Simulation summary

Calculations on cesium azide (CsN<sub>3</sub>) [I4/mcm] (temperature: 300) with PET-OMAD, anharmonic (SCPH), static frequency at 300 K (on a structure that the potential relaxed and DFT didn't) yield a static frequency of the lowest Γ-point optical phonon at 300 K from SCPH with a machine-learned potential of 46 cm⁻¹.
With PET-MAD, anharmonic (SCPH), static frequency at 300 K (on a structure that the potential relaxed and DFT didn't), we obtain for B1 strontia (temperature: 300) a static frequency of the lowest Γ-point optical phonon at 300 K from SCPH with a machine-learned potential of 209 cm⁻¹.
With PET-MAD, anharmonic (SCPH), static frequency at 300 K, on a structure that the potential relaxed and DFT didn't, we obtain for MgRbSb [P4/nmm] (temperature: 300) a static frequency of the lowest Γ-point optical phonon at 300 K from SCPH with a machine-learned potential of 62 cm⁻¹.
With PET-OMAD, anharmonic (SCPH), static frequency at 300 K (on a structure that the potential relaxed and DFT didn't), we obtain for lead chlorobromide (PbBrCl) [Pmn2<sub>1</sub>] (temperature: 300) a static frequency of the lowest Γ-point optical phonon at 300 K from SCPH with a machine-learned potential of 32 cm⁻¹.